DFT results

Calculations on the recoil ejection of AlF from the surface of OH-terminated a-Al2O3, reconstructed, with 3.6 F/nm² substituted for OH (outward-normal kick to the whole AlF group incl. shared ligands, 4 Al-O and 1 F-Al bonds to the surface, Al 2.39 Å below the highest atom, 1.11 nm² cell, 0 K, one trajectory, 28.56 eV recoil) with r²SCAN molecular dynamics (remark: a learned potential made the glass) yield a restoring force on the AlF group at t = 42.89 fs of 4.92 eV/Å, a restoring force on the AlF group at t = 51.81 fs of 3.09 eV/Å, a restoring force on the AlF group at t = 63.55 fs of 0.99 eV/Å, a restoring force on the AlF group at t = 74.8 fs of 0.32 eV/Å and a restoring force on the AlF group at t = 87.94 fs of 0.15 eV/Å.